Calculated properties

CoSi thermal ALD with alternating Co(CH2CHCH2)(CO)3 and SiH2Cl2 pulses, Co(CH2CHCH2)(CO)3 first, on CoSi(100) with mixed Co–Si termination, doses: 10 Pa for 2 s then 100 Pa for 10 s, with 5 s purges; a mean-field microkinetic model on optB88-vdW//rev-vdW-DF2 (worse than guessing on published processes) (remark: this model missed its lab check; growth from the precursor alone may be false; the model has no sink for the precursor's carbon, so any that stays limits growth; some by-products' volatility is assumed; self-limited growth, off the film's composition, with solid SiC favoured); net growth per cycle (GPC) of Co at 100 °C: 0.68 atoms/nm²; net growth per cycle (GPC) of Si at 100 °C: 1.4 atoms/nm²
thermally driven atomic layer deposition of CoSi2 on the Si termination of CoSi2(111) by alternating exposure to Co(iPr-DAB)2 and then SiH2Cl2, doses: 10 Pa for 2 s then 100 Pa for 10 s, with 5 s purges, iPr-dad: 1,4-diisopropyl-1,4-diazabutadiene; a mean-field microkinetic model on r2SCAN+rVV10//rev-vdW-DF2 (worse than guessing on published processes) (remark: this model missed its lab check; growth from the precursor alone may be false; the model has no sink for the precursor's carbon, so any that stays limits growth; some by-products' volatility is assumed; no growth of CoSi2, with solid C favoured; that may be false, as this functional puts deposition too far uphill); net growth per cycle (GPC) of Co at 100 °C: 0.00 atoms/nm²; net growth per cycle (GPC) of Si at 100 °C: 0.00 atoms/nm²; net growth per cycle (GPC) of Co at 200 °C: 0.00 atoms/nm²; net growth per cycle (GPC) of Si at 200 °C: 0.00 atoms/nm²; net growth per cycle (GPC) of Co at 300 °C: 0.00 atoms/nm²; net growth per cycle (GPC) of Si at 300 °C: 0.00 atoms/nm²